| Formula | Space group | Theory | Result |
|---|---|---|---|
| BaCaMg | P4/nmm | HSE06 | elastic constant C33 21.22 GPa; elastic constant C44 11.21 GPa; Poisson's ratio (Hill average) 0.303; longitudinal speed of sound in a polycrystal 3.042 km/s; transverse speed of sound in a polycrystal 1.619 km/s; elastic Debye temperature 153.6 K |
| Ga3InP3Sb | Amm2 | r2SCAN | volume 23.6 Å³ per atom |